First-principles data

r²SCAN+rVV10 gives a neutral vacancy on the C sublattice (V_C) (site 2 of 2) in K₃ReC₄N₄O₂ (space group P1̄, #2) (28 atoms per supercell, pure elements as reference) an E_form of 1.5 eV.
r²SCAN+SOC gives a neutral In-on-Pt antisite (In_Pt) in SrMg₂PtIn intermetallic (space group I4mm, #107) (25 atoms per supercell, pure elements as reference) (remark: doubtful: it includes the strain energy of another functional's geometry) an E_form of 1.3 eV.